DFT results

## tetragonal Cd₂SiO₄ (I4/mmm, no. 139)
DFT (r2SCAN) results
calculated direct band gap: 2.553 eV

## trigonal magnesium zinc oxide Mg₂ZnO₃ (P-3m1, no. 164)
DFT-PBEsol results
average volume per atom: 9.5 Å3/atom

## hexagonal cobalt boride CoB (P-6m2, no. 187)
PBEsol+DMFT results
largest local d moment surviving at long times in the paramagnet: 0.102 Bohr magnetons
highest instantaneous on-site magnetic moment of the d electrons: 1.405 Bohr magnetons
QP mass enhancement: 1.288

## ScSbS (P4/nmm), on the lattice of ScAsS
DFT (LDA) results
remark: doubtful: the k-mesh, or the interpolation on it, may be too coarse
density of states within about 0.2 eV of the Fermi energy: 0.096 states/eV per atom

## Cs2NaIrO6 (Fm-3m)
MACE-MPA-0 (machine-learned potential) results
remark: without LO-TO splitting
top zone-centre optical mode: 720 cm^-1

## monoclinic Ge₅Se₇ (C2/m, no. 12), in the unit cell of Sn₅Se₇
DFT-PBEsol results
mean distance to the closest neighbouring atom: 2.555 Å
avg. 1NN shell distance (Ge site): 2.907 Å

## ScAu3O6 (P-1)
DFT-PBEsol results
remark: doubtful: two programs disagree under PBEsol
reciprocal of the direction-averaged inverse hole effective mass: 2.568 m_0

## rhombohedral yttrium titanium nitride Y₅Ti₃N₈ (R-3m, no. 166), C2/m configuration, 50% heteroatomic pairs
HSE03 results
calculated bandgap: 0.00 eV

## langasite-type Ca₃Al₃Si₂TaO₁₄
hybrid DFT (HSE06) results
calculated direct band gap: 6.494 eV

## Co2BiAsS2 (P21)
hybrid DFT (HSE06) results
average volume per atom: 15.9 Å3/atom

## CrGa12 (Im-3)
hybrid DFT (HSE06) results
density of states within about 0.4 eV of the Fermi energy: 0.293 states/eV per atom

## monoclinic B₆P₅As (Cm, no. 8), applied [001]–[010] shear of +2.25%
GW (G0W0@HSE06) results
calculated bandgap: 1.85 eV